compound  symmetry  system  method  WF [eV]
HfZrS2Te2  P2/m  two-dimensional crystal, N = 2 layers  rev-vdW-DF2  5.23
(100)-oriented La4Ag2O surface  I4/mmm  12.4-Å-thick slab  r2SCAN+D4  2.58
(11-20)-oriented Sc4IrCoNi2 surface  R-3m  4.4-Å-thick slab  r2SCAN+rVV10  3.50
(10-10)-oriented Y4Zn3Sn surface  R-3m  5.8-Å-thick slab  WC  2.67
HfZr3Nb  -  (010)-cut slab, thickness ≈ 14 Å, indices referred to the ordered cell, Ta substituted for the outermost Zr  r2SCAN  4.07
Nb5Se2  I4/mmm  two-dimensional crystal, 1-layer slab  LDA  4.32
Ag5Al  -  (11-20) film, about 9 Å thick ({110} on the underlying cubic axes)  HSE06  4.16
Ni2AgIn2  -  (0001)-cut slab, thickness ≈ 10 Å, indices referred to the ordered cell, Pd substituted for the outermost In  HSEsol+SOC  4.17
(110)-oriented Pt2Cu3 surface  P42/m  8.2-Å-thick slab  HSE06  4.73
(110)-oriented TiRuCoAl surface  F-43m  8.3-Å-thick slab  r2SCAN+rVV10  4.58
(110)-oriented HfTi3Ga2 surface  Pmc21  9.5-Å-thick slab  MS-B86bl  3.22
(10-11)-oriented AuAg4 surface  R-3m  7.4-Å-thick slab  vdW-DF-C09  4.38